DFT results

formula & system & theory & remark & result \\
\hline
hafnon (HfSiO₄) & point defect Ga(Hf) & r2SCAN & - & distance from the Ga atom to its nearest neighbour, O (charge +1) 1.94 Å; displacement of the Ga atom from the lattice site (charge +1) 0.39 Å; distance from the Ga atom to its nearest neighbour, O (charge 0) 1.97 Å; displacement of the Ga atom from the lattice site (charge 0) 0.26 Å; distance from the Ga atom to its nearest neighbour, O (charge -2) 2.18 Å; displacement of the Ga atom from the lattice site (charge -2) 0.00 Å \\
gaseous TaOCl & name: chlorooxotantalum & binary-encounter-Bethe (BEB) theory on Hartree-Fock orbitals with an ωB97M-V threshold & not checked against measurements; Hartree-Fock's electronic state may differ from DFT's; a ground state's spin is unsure; spin-contaminated; lacks the spin-orbit correction & electron-impact ionization rate coefficient (Maxwellian electrons, kT = 2 eV) 5.3e-16 m³/s; electron-impact ionization rate coefficient (Maxwellian electrons, kT = 3 eV) 3.1e-15 m³/s; electron-impact ionization rate coefficient (Maxwellian electrons, kT = 5 eV) 1.6e-14 m³/s; electron-impact ionization rate coefficient (Maxwellian electrons, kT = 10 eV) 7.1e-14 m³/s \\
SiH2(NHtBu)2 adsorbed on amorphous SiO2 with 4.1 OH per nm² & coverage 0.69 per nm², intact & r²SCAN+rVV10 & one small patch, and a learned potential made the glass; the surface is metastable, as it has a lower form & net Bader charge on the adsorbate 0.11 e; vacuum level shift on adsorption -0.15 eV \\
the gas-phase ligand exchange Ga(C2H5)3 + Si2H6 → GaH(C2H5)2 + CH3CH2SiH2SiH3 & - & PBE0-D3(BJ)//ωB97X-D3(BJ) & not checked against measurements & activation enthalpy at 298 K (from separated reactants, singlet path) 86.7 kJ/mol \\